a-SiO2 with 4.1 surface OH sites per nm², band of the skeletal bend at N bonded to two C and Hf (mixed with the skeletal bend at Hf bonded to two N and two O; one mode per cell) at the reacting site before the step O-H* + (O)2Hf(NEtMe)2* → (O)3Hf(NEtMe)* + HNEtMe (earlier: Hf(NEtMe)4 binds at O-H and loses NEtMe as HNEtMe, then the grafted group loses NEtMe as HNEtMe to another O-H), 1.5 nm² cell by r²SCAN+rVV10 (remark: one small patch, and a learned potential made the glass) => share of the named motion in the band 40 %